HSE06 on r2SCAN+rVV10 geometries predicts that tetragonal HfO₂:Sn (P42/nmc, Sn at 25% of cations) (0 GPa, Hf₂₄Sn₈O₆₄ quasirandom supercell, single configuration) (remark: the same calculation in r2SCAN+rVV10 missed its lab check; the tetragonal cell is distorted, and is tetragonal only on average) has an energy above the polar orthorhombic phase (Pca2_1) of 24.3 meV per formula unit.